Q: What does r²SCAN+rVV10 give for (Be, Si)-codoped AlN in the rocksalt structure (8.33% and 8.33% of cation sites, respectively) (relaxed lattice parameters and positions (zero stress), one Al40Be4Si4N48 SQS, no configurational averaging) (remark: not checked against measurements)?
A: The cell parameter a is 4.007 Å.

Task: estimate the HSE06 at r²SCAN's lattice result for Al on Y's site next to Si on Y's site in cubic Y2O3 in Ia-3 (charge +1, C1 symmetry, local vibrational mode: the 3rd highest of 5, mainly a stretch of O-Si) (remark: its lab check passed, but had no case like this).
Answer: ω_harm 774 1/cm

Task: estimate the r²SCAN-D4//ωB97X-D3(BJ) result for gaseous Mg(EtCp)(NH2) (name: amido(ethylcyclopentadienyl)magnesium) (remark: not checked against measurements).
Answer: vertical ionization potential 7.55 eV and adiabatic IP 7.61 eV

Q: What does rev-vdW-DF2 give for Si2Cl6 on the Si-precovered (16.9 atoms nm⁻²), Si-terminated tetragonal MoSi2(112) surface (surface cell area 1.24 nm²) (remark: the surface itself rearranges; the layer rearranges into a lower form than its reference; the layer has a lower arrangement that the search missed)?
A: The longest chlorine-silicon bond length in the adsorbate is 2.06 Å and the Si–Si bond length in the adsorbate is 2.38 Å.